DFT results

crystal; case; method; remark; vertical (+2 → +1) level relative to the valence band maximum of 4H-SiC [eV]; lattice relaxation energy following the vertical +2 → +1 transition [eV]; vertical (+1 → +2) level relative to the valence band maximum of 4H-SiC [eV]; lattice relaxation energy following the vertical +1 → +2 transition [eV]; total mass-weighted displacement, +2/+1 [amu^½ Å]
O_C near the interface of SiO2 with the polar (0001) and (000-1) faces of 4H-SiC; interface 2, 4H-SiC (000-1) (C face)/amorphous SiO2, d = 0.1 Å into the SiO2, site bonded to 4 Si atoms; DFT-HSE06; "one site in one model; this method missed its lab check"; 2.25; 0.54; 1.00; 0.71; 2.1